Computed values

r²SCAN gives Ga2LaRu3 (P6/mmm) a number of 5d electrons per lanthanum atom in filled states of 2.1, an occupied La 5d band center relative to the Fermi level of -2.54 eV, a number of 4f electrons per lanthanum atom in filled states of 0.2, an occupied La 4f band center relative to the Fermi level of -1.62 eV, a number of 4d electrons per ruthenium atom in filled states of 7.3 and an occupied Ru 4d band center relative to the Fermi level of -2.28 eV.
HSE06 predicts that Rb4Sb2S5 (Cm) has a computed minimum direct band gap of 3.09 eV, a computed E_g^SOC of 2.97 eV and a computed min. direct gap (incl. SOC) of 3.06 eV.